- strontium rhodium boride (Sr₂Rh₅B₄) (Fmmm): r²SCAN formation energy per atom -0.64 eV/atom
- cesium tungsten oxide (Cs₂WO₄) (I4̄2d): r²SCAN magnetization M 0.00 μB/atom
- ZnGaON (Pmc2₁): r²SCAN effective mass of electrons 0.18 m₀
- magnesium cadmium tantalum oxide (Mg₂Cd₂Ta₂O₉) (P3̄c1): r²SCAN density 7.21 g cm⁻³, decomposition energy (negative if stable) 6 meV atom⁻¹, cohesive energy 5.76 eV/atom
- TlOH (Cmc2₁): derived from a calculation of effective masses (r²SCAN on HSE06+D3's structure, without spin-orbit coupling) r2SCAN hole effective mass averaged in the layer plane 0.63 m₀
- BeC7N2 (I-4m2): r²SCAN magnetization M 0.00 μB/atom
- SrLaCu2O6 (Fm-3m), wavelength: 633, thickness: 10: r²SCAN, from the optical spectrum intraband plasma energy ħω_p 4.67 eV
- barium gallium oxide (BaGa₁₂O₁₉) (P6₃mc): r²SCAN, for one domain at 0 K magnitude of the longitudinal piezoelectric coefficient d33 along c 4.2 pC/N
- Cu15Si4-type Li₁₅Ge₄: r²SCAN volume 16.0 A^3/atom
- calcium titanium oxide (CaTiO₃) (R3c): r²SCAN static dielectric constant ε0 53.1; vs experiment: CaTiO3 (Pnma): static permittivity = 175
- B-Ta₂O₅: HSE calculated VBM–CBM gap 4.77 eV; vs experiment: Ta2O5 (phase not stated): band gap = 3.85 eV (crystalline)
- niobium gallium carbide (Nb₃GaC₂) (R3m): r²SCAN formation energy per atom -0.64 eV/atom